α-cristobalite SiO2(101) with a single-silanol density of 4.9 nm⁻², band of the Si-O stretch of O bonded to Hf and Si (mixed with the Hf-O stretch of O bonded to Hf and Si; one mode per cell) at the reacting site after the step O-HfCl3* + H → O-HfCl2* + HCl (earlier: HfCl4 binds at O-H and loses Cl as HCl), cell area 1.6 nm²; DFT (PBEsol) (remark: not checked against measurements; the product may have lower forms); IR intensity per cell with the field normal to the surface: 200 km/mol
amorphous Si3N4 with 4.3 NH2 and 4.3 NH per nm², band of the antisymmetric deformation of CH3 bonded to Si (6 modes per cell) at the reacting site after the step N-H* + SiMe3(NMe2) → N-SiMe3* + HNMe2, 1.2 nm² cell; DFT (PBEsol) (remark: not checked against measurements; one small patch, and a learned potential made the glass; the product may have lower forms); IR intensity per cell with the field normal to the surface: 6.0 km/mol
clean (100) face of silicon with p(2×2)-ordered buckled dimers, band of the antisymmetric Si-C stretch of CH3 bonded to Si (mixed with the rock of CH3 bonded to Si; the higher in wavenumber of 2 such; one mode per cell) at the reacting site after the step SiMe3Cl → SiMe3* + Cl*, cell area 1.2 nm²; rev-vdW-DF2 (remark: not checked against measurements; the product may have lower forms); IR intensity per cell with the field normal to the surface: 0.0 km/mol
bare Ru(0001) surface, band of the symmetric W-C stretch of C bonded to O and W (one mode per cell) at the reacting site before the step W(CO)5* → W(CO)4* + CO* (earlier: W(CO)6 dissociates at its bond to CO), cell area 1.0 nm²; r2SCAN+rVV10 (remark: not checked against measurements); IR intensity per cell with the field normal to the surface: 5.6 km/mol
hydroxylated (001) surface of monoclinic HfO2 with 7.6 bridging OH groups per nm², band of the bend of OH bonded to two Hf (the highest in wavenumber of 4 such; 3 modes per cell) at the reacting site before the step O-H* + (O)2HfCl2* → (O)3HfCl* + HCl (earlier: HfCl4 binds at O-H and loses Cl as HCl, then the grafted group loses Cl as HCl to another O-H; one surface proton had also moved), cell area 1.1 nm²; r2SCAN+rVV10 (remark: not checked against measurements); IR intensity per cell with the field normal to the surface: 0.5 km/mol